DFT results

2×1-reconstructed (100) face of silicon with each row consisting of identically oriented NH2–Si–Si–H dimers, band of the symmetric C-H stretch of CH3 bonded to Si (3 modes per cell) at the reacting site after the step N-H* + SiMe3(NMe2) → N-SiMe3* + HNMe2, 1.2 nm² cell
functional: PBEsol
remark: the product may have lower forms
intensity-weighted mean harmonic frequency: 2937 cm^-1

OH-terminated α-cristobalite SiO2(101) with 4.9 single Si-OH groups per nm², band of the O-H stretch of weakly hydrogen-bonded OH bonded to Si (2 modes per cell) at the reacting site before the step O-H* + Mo(NtBu)2(NMe2)2 → O-Mo(NtBu)2(NMe2)* + HNMe2, 1.6 nm² cell
functional: rev-vdW-DF2
remark: such values missed their lab check in r2SCAN+rVV10
intensity-weighted mean harmonic frequency: 3539 cm^-1